DFT results

Formula & Space group & Theory & Energy separation between the two highest valence bands [eV] \\
\hline
CoGeS & P2$_{1}$/c & r2SCAN & 0.00 \\